First-principles data

According to r2SCAN, La2Co2In2C in C2/m, no. 12 has a formation energy of -0.31 eV per atom.

At the r2SCAN level, ScHf3P4 in P2/c shows a formation energy of -1.47 eV per atom.

At the r²SCAN+rVV10 level, C12H8Br2FeN4 in Pnnm, no. 58 shows a formation energy of 0.01 eV per atom.

According to r2SCAN, CaZrTeO6 in P-31c, no. 163 has a formation energy of -2.52 eV per atom.

At the r²SCAN+rVV10 level, Tl2Ag2UTe4 in C2/m shows a formation energy of -0.53 eV per atom.

At the r²SCAN+rVV10 level, Ba8As3PBr4 in R-3m shows a formation energy of -1.88 eV per atom.

According to r2SCAN, RbNa2PbF8 in P2/m, no. 10 has a formation energy of -2.43 eV per atom.

According to r2SCAN, PuSeF in P21/m, no. 11 has a formation energy of -2.91 eV per atom.